H2 adsorbed on Si-terminated ZrSi2(021) (axes c < a < b) | r²SCAN+rVV10//rev-vdW-DF2 (remark: the same calculation in rev-vdW-DF2 missed its lab check) | E_ad (negative = bound): -0.17 eV
clean, 2×1-reconstructed (001) face of silicon, band of the wag of SiH2 bonded to two Ge (one mode per cell) at the reacting site after the step SiH2(g) → SiH2* (at the two atoms of one dimer (bare Ge and bare Ge)), computational cell 2.4 nm² in area | r²SCAN+rVV10 (remark: not checked against measurements; this method's intensities are noisy on Si and Ge, and weak ones by twofold or more; the product may have lower forms) | infrared intensity I_⊥ (per cell, field perpendicular to the surface plane): 0.1 km/mol
Mn substituting for Cu at the (101)[010] symmetric tilt grain boundary in θ-CuAl2, 4.34 solute atoms per nm² | DFT (PBEsol) (remark: a lower structure of the clean boundary exists; the solute's site lies off the boundary plane; the functionals differ on the solute's moment) | moment on the Mn solute atom: 1.53 Bohr magnetons
Br⁻ formation from gaseous SiBr3 by electron-induced ion-pair dissociation, leaving SiBr2⁺ | r²SCAN-D4//ωB97X-D3(BJ) (remark: not checked against measurements) | thermochemical onset at 0 K: 8.15 eV
MoO2Cl2 adsorbed on hydroxylated bixbyite Y2O3(111) with 3.1 × 10¹⁴ bridging OH per cm², undissociated, 0.52 molecules/nm² | r²SCAN+rVV10 (remark: at best metastable, as a reacted form is lower in r2SCAN+rVV10) | deformation energy of the surface: 1.27 eV | energy cost of distorting the adsorbate from its free geometry to its adsorbed geometry: 1.67 eV | interaction energy of the deformed adsorbate and surface: -5.97 eV | nonlocal dispersion contribution to the adsorption energy: -0.41 eV | adsorption ΔZPE: 0.03 eV | maximum adsorbate vibrational wavenumber (harmonic approximation): 932 1/cm
amorphous In-Ga-O with In:Ga = 3:1, In atom (bonded to 6 O; 2.18 Å from the defect) at an O vacancy (charge +2; the missing O was bonded to 3 In; nearest metals In at 2.2 Å, In at 2.3 Å, In at 2.3 Å, In at 3.6 Å and In at 3.6 Å) | DFT (r2SCAN) (remark: not checked against measurements; a learned potential made the glass; without the cell's charged background, about 0.2 eV higher per unit of positive charge; with the core hole its sign may differ) | In 1s binding energy shift without final-state effects, relative to the In average in the defect-free film: 0.29 eV | initial-state In 1s core-level shift (CLS) from the same atom's binding energy in the pristine structure: 0.46 eV
gaseous bis(1-dimethylamino-2-methyl-2-propoxo)nickel (Ni(dmamp)2), C atom (bonded to 2 H, N and C; one of 2 alike), molecule in vacuo | PBEsol ΔSCF on r²SCAN+rVV10 geometries (remark: its lab check passed, but lacked some of these elements) | C 1s BE (vs. E_vac, one-point calibration to experiment): 290.77 eV | C 1s CLS relative to C coordinated to 4 H in an isolated CH4 molecule: -0.07 eV
amorphous 5:1:3 indium-gallium-zinc oxide, O atom (bonded to 3 In and 1 Zn at 1.95 to 2.21 Å), defect-free, melt-quenched sample 1 | LAK on r²SCAN geometries (remark: such values missed their lab check; a learned potential made the glass; the sign means little, as η is near 1) | ¹⁷O NMR quadrupolar coupling parameter C_Q: 1.76 MHz